{"compound": "amorphous SiO₂ with 4.1 OH groups/nm²", "system": "C atom (in a molecule with no bond to the surface; bonded to 2 H, O and C; C-O 1.44 Å, C-C 1.51 Å) of intact adsorbed (3-aminopropyl)triethoxysilane, surface concentration Γ = 0.69 nm⁻²", "method": "r²SCAN+rVV10", "remark": "one small patch, and a learned potential made the glass; the surface is metastable, as it has a lower form", "bonded C–H distance [Å]": 1.09, "height relative to the topmost heavy atom of the surface before adsorption [Å]": -0.6}
{"compound": "monoclinic HfO₂(1̄11) hydroxylated to 2.3 bridged and 2.3 terminal OH groups/nm²", "system": "C atom (in C8H21HfN2O; bonded to 3 H and C; one of 4 alike) of the adsorbed product of the step O-Hf(NEt2)3* + H2O → O-Hf(NEt2)2(OH)* + HNEt2 (earlier: Hf(NEt2)4 binds at O-H and loses NEt2 as HNEt2), surface concentration Γ = 0.76 nm⁻²", "method": "r²SCAN+rVV10", "remark": "the product may have lower forms", "bonded C–H distance [Å]": 1.09, "internuclear distance of the carbon-carbon bond [Å]": 1.52, "height relative to the topmost heavy atom of the surface before adsorption [Å]": 1.9}
{"compound": "Ru(0001)-(2×2) with 0.25 ML of O in hcp sites", "system": "C atom (bonded to 3 H and Si; one of 3 alike) of intact adsorbed trimethyl(pyrrolidino)silane, surface concentration Γ = 0.99 nm⁻²", "method": "r²SCAN+rVV10", "bonded C–H distance [Å]": 1.09, "bonded C–Si distance [Å]": 1.87, "height relative to the topmost heavy atom of the surface before adsorption [Å]": 4.7}
{"compound": "clean Mo(110) surface", "system": "C atom (bonded to H, 2 C and Ru; one of 4 alike) of intact adsorbed tricarbonyl(1,3-cyclohexadiene)ruthenium, surface concentration Γ = 0.89 nm⁻²", "method": "r²SCAN+rVV10", "bonded C–H distance [Å]": 1.09, "smallest bond length d(C–C) [Å]": 1.42, "longest C-C bond distance [Å]": 1.51, "bonded C–Ru distance [Å]": 2.26, "height relative to the topmost heavy atom of the surface before adsorption [Å]": 4.1}
{"compound": "clean α-Al₂O₃(0001) slab", "system": "C atom (bonded to H and 2 C) of intact adsorbed hexafluoroacetylacetone (enol), surface concentration Γ = 0.73 nm⁻²", "method": "r²SCAN+rVV10", "remark": "at best metastable, as a reacted form is lower; a bond of the surface opens", "bonded C–H distance [Å]": 1.08, "smallest bond length d(C–C) [Å]": 1.34, "longest C-C bond distance [Å]": 1.50, "height relative to the topmost heavy atom of the surface before adsorption [Å]": 2.2}